Calculated properties

r2SCAN+rVV10 gives FrYbS2 (space group R-3m) a net magnetic moment μ of 0.00 μB/atom. r2SCAN+rVV10 predicts that AgSbH2F8 (space group P-1) has an electron effective mass m* of 0.66 m_e. r2SCAN gives BaMgBe2Cl8 (space group R-3) an E_form of -2.08 eV atom⁻¹. r2SCAN+rVV10 predicts that CsAg3SeS (space group P3m1) has a Cs 5p orbital occupancy per atom of 6.0, a DOS-weighted average of E − E_VBM over occupied Cs 5p states of -8.09 eV, an Ag 4d orbital occupancy per atom of 9.8, a DOS-weighted average of E − E_VBM over occupied Ag 4d states of -3.77 eV, a Se 4p orbital occupancy per atom of 4.9 and a DOS-weighted average of E − E_VBM over occupied Se 4p states of -2.16 eV.